| Compound | Symmetry | Theory | Result |
|---|---|---|---|
| Ca2InMoO6 | P2_1/c | r2SCAN+U | single-crystal elastic constant C46 3.3 GPa |
| CaLa3Rh2 | C2/m | DFT-r2SCAN | Bader volume averaged over Ca sites 19.3 Å^3; Bader volume averaged over La sites 32.6 Å^3; Bader volume averaged over Rh sites 37.1 Å^3 |
| RbSn2(AsO4)3 | R-3c | DFT-r2SCAN | Bader volume averaged over Rb sites 26.6 Å^3; Bader volume averaged over Sn sites 9.6 Å^3; Bader volume averaged over As sites 7.7 Å^3; Bader volume averaged over O sites 16.8 Å^3 |
| LiGeSbO5 | C2/c | DFT-r2SCAN | first-neighbor distance r(Ge–O) 1.74 Å; first-neighbor distance r(Li–O) 1.97 Å; first-neighbor distance r(Sb–O) 1.97 Å |